DFT results

Within PBE, AuSScSe (R3m) is found to have a ΔE_f of -0.87 eV/atom. C₆HfSi₅ (P3m1) was studied in optB88-vdW (remark: doubtful: it includes the strain energy of another functional's geometry), where its ΔE_f equals -0.20 eV/atom. Within r2SCAN, ordered Sc₀.₅In₀.₃₇₅Al₀.₁₂₅N (Pm) is found to have a ΔE_f of -1.20 eV/atom. Within PBE, Mg₃Bi₂ (magnesium bismuthide) (Pn-3m) (remark: doubtful: it includes the strain energy of another functional's geometry) is found to have a ΔE_f of -0.06 eV/atom. Experiment gives Mg3Bi2 (P-3m1) a formation enthalpy of -36.5 kcal/mol. NbS₄Se₄VW₂ (P-6m2) was studied in PBE+D3(BJ), where its ΔE_f equals -0.81 eV/atom. Within PET-OMat-S (machine-learned potential), Ni₃PdSi₂Ti₂ (Pmm2) is found to have a ΔE_f of -0.60 eV/atom. AsLa₂O₂ (I4/mmm) was studied in r2SCAN, where its ΔE_f equals -2.96 eV/atom. PdPt₃Si₄ (Pm) was studied in LDA, where its ΔE_f equals -0.71 eV/atom. Within PET-OMat-S (machine-learned potential), Zn3S2Se (P2/m) is found to have a ΔE_f of -0.48 eV/atom. Within PBE, AlLaO₆ScY (R3) is found to have a ΔE_f of -3.23 eV/atom. Al₄AsGa₄N₇ (Pm) was studied in PBE+D3 (remark: doubtful: it includes the strain energy of another functional's geometry), where its ΔE_f equals -0.72 eV/atom. Within PBEsol, In2Al2As3P (Pm) is found to have a ΔE_f of -0.32 eV/atom. Within SevenNet-0 (machine-learned potential), ordered InP₀.₆Sb₀.₄ (I-4m2) is found to have a ΔE_f of -0.14 eV/atom. Within PBE, ordered W₀.₆Mo₀.₄Si₂ (C2/m) (remark: doubtful: it includes the strain energy of another functional's geometry) is found to have a ΔE_f of -0.39 eV/atom. Ga8Se7S (Cm) was studied in LDA (remark: doubtful: it includes the strain energy of another functional's geometry), where its ΔE_f equals -0.56 eV/atom. C₆Cr₂₁Ga₂ (Fm-3m) was studied in PBE, where its ΔE_f equals -0.04 eV/atom.